Simulation summary

[harmonic transition-state theory on rev-vdW-DF2] loss of one H atom from adsorbed CH3CH2OH to the Mo(110) surface, leaving CH2CH2OH* and H* (remark: this method missed its lab check on barriers): log10 k_fwd (s⁻¹) at 200 °C = 7.0, log10 k_fwd (s⁻¹) at 300 °C = 7.9, log10 k_fwd (s⁻¹) at 400 °C = 8.5, log10 of the reverse rate constant in s⁻¹ at 300 °C, per site at unit coverages = 3.0, log₁₀ of the surface reaction probability per collision from the gas phase at 300 °C = -1.1
[harmonic transition-state theory on RPBE//rev-vdW-DF2] the reaction CH3C(CH)C(CH)CH3* + O* → CH3C(C)C(CH)CH3* + OH* on Ru(10-11): log10 of the site-normalized forward rate constant in s⁻¹ at unit coverages, 200 °C = 1.9, log10 of the site-normalized forward rate constant in s⁻¹ at unit coverages, 300 °C = 3.9, log10 of the site-normalized forward rate constant in s⁻¹ at unit coverages, 400 °C = 5.4, log10 of the reverse rate constant in s⁻¹ at 300 °C, per site at unit coverages = 3.0